Task: estimate the PBE+D3(BJ) result for a 2D sheet of Hf3TiS8 in P-3m1 (2 monolayers).
Answer: electron affinity 5.5 eV